bismuth tungstate in Aea2, n-type conduction / HSE06+SOC / highest power factor over relaxation time (300 K): 6.5 ×10¹⁰ W/(m K² s) / highest power factor over relaxation time (600 K): 15 ×10¹⁰ W/(m K² s) / highest power factor over relaxation time (900 K): 23 ×10¹⁰ W/(m K² s)
calcite CaCO3 in R-3c, holes / r2SCAN+SOC / Seebeck coefficient at 600 K (doping 1e+18 per cm³): 830 μV/K / Seebeck coefficient at 600 K (doping 1e+19 per cm³): 632 μV/K / Seebeck coefficient at 600 K (doping 1e+20 per cm³): 434 μV/K / Seebeck coefficient at 600 K (doping 1e+21 per cm³): 237 μV/K
Al₂VCl₈ in C2/c / r2SCAN+U+rVV10 / highest phonon frequency: 574 cm-1 / highest longitudinal phonon frequency at gamma: 574 cm-1 / mean phonon frequency: 218 cm-1 / Debye temperature of the mean phonon frequency: 417 K / widest phonon gap: 91 cm-1 / zero point energy: 40.5 meV/atom
MgAl₂Se₄ in I4̄2m, at 600 K / r2SCAN+rVV10 / lattice thermal conductivity within one 100 nm grain (a): 5.0 W/(m K) / lattice thermal conductivity within one 100 nm grain (b): 5.0 W/(m K) / lattice thermal conductivity within one 100 nm grain (c): 2.0 W/(m K)
Ba₃In₂O₅Se in P4/mmm / r2SCAN / volume: 19.0 Å³ per atom
Yb₄Mg₃H₁₄ in P6̄2m, n-type conduction / r2SCAN+SOC (remark: The undoped crystal's own electrons and holes change the coefficient by 10 μV/K or more up to 10¹⁸ per cm³ at 300 K, up to 10²⁰ at 600 K and up to 10²⁰ at 900 K, and the second set's often at heavier doping and lower temperature too. Those values hang on the gap, and on giving electrons and holes the same relaxation time. r2SCAN usually makes a gap too narrow. HSE06 gives these bands a gap of 1.83 eV) / highest power factor over relaxation time (300 K): 18 ×10¹⁰ W/(m K² s) / highest power factor over relaxation time (600 K): 39 ×10¹⁰ W/(m K² s) / highest power factor over relaxation time (900 K): 54 ×10¹⁰ W/(m K² s)
Pt₂TeSe₃ in C2/m / r2SCAN+SOC (remark: The undoped crystal's own electrons and holes change the coefficient by 10 μV/K or more up to 10²⁰ per cm³ at 300 K, up to 10²⁰ at 600 K and up to 10²¹ at 900 K, and the second set's often at heavier doping and lower temperature too. Those values, of which some even have their sign reversed, hang on the gap, and on giving electrons and holes the same relaxation time. r2SCAN usually makes a gap too narrow. HSE06 gives these bands a gap of 0.30 eV) / undoped Seebeck coefficient (best conducting, 300 K): -171 μV/K / undoped Seebeck coefficient (best conducting, 600 K): -114 μV/K / undoped Seebeck coefficient (best conducting, 900 K): -95 μV/K / undoped Seebeck coefficient (second, 300 K): -52 μV/K / undoped Seebeck coefficient (second, 600 K): -70 μV/K / undoped Seebeck coefficient (second, 900 K): -93 μV/K
Rb₂Zn₃S₄ in Ibam, holes in the valence band / r2SCAN+SOC / Seebeck coefficient at 600 K (doping 1e+18 per cm³): 785 μV/K / Seebeck coefficient at 600 K (doping 1e+19 per cm³): 587 μV/K / Seebeck coefficient at 600 K (doping 1e+20 per cm³): 389 μV/K / Seebeck coefficient at 600 K (doping 1e+21 per cm³): 194 μV/K
Sr2Ni(SeO3)3 in P-1 / r2SCAN+U / highest phonon frequency: 851 cm-1 / highest longitudinal phonon frequency at gamma: 849 cm-1 / mean phonon frequency: 334 cm-1 / Debye temperature of the mean phonon frequency: 641 K / widest phonon gap: 190 cm-1 / zero point energy: 62.1 meV/atom
MgTiSiO₅ in Cc, at 600 K / r2SCAN / frequency below which heat is carried (50%): 85 cm-1 / frequency below which heat is carried (90%): 419 cm-1
Ag2CdSnSe2S2 in C2 / r2SCAN+rVV10 and r2SCAN / elastic constant (C44): 19.3 GPa / elastic constant (C55): 11.5 GPa / elastic constant (C66): 17.8 GPa / elastic constant (C15): -2.6 GPa / elastic constant (C25): 0.3 GPa / elastic constant (C35): 5.5 GPa
InTiF₆ in P1̄ / r2SCAN+U / mean on site force constant (In): 338 N/m / mean on site force constant (Ti): 357 N/m / mean on site force constant (F): 118 N/m
theta-alumina in C2/m / r2SCAN / Frohlich coupling (hole): 4.8 / Frohlich coupling (electron): 1.6
AgZn₂InTe₄ in I4̄2m / r2SCAN+rVV10 and r2SCAN / strongest infrared line: 172 cm-1 / strongest infrared line's intensity: 322 km/mol / total infrared intensity: 984 km/mol / highest polar longitudinal frequency: 192 cm-1
Hg3CdS4 in Pmn21 / r2SCAN+rVV10 / spontaneous polarisation: 52.3 μC/cm² / switching barrier upper bound: 82.4 meV/atom / polar well depth upper bound: 82.4 meV/atom / ideal switching field upper bound: 16.6 MV/cm / non-polar reference's energy above the crystal: 82.4 meV/atom
NbS in P-6m2 / r2SCAN / resistivity at 300 K: 18.0 μΩ cm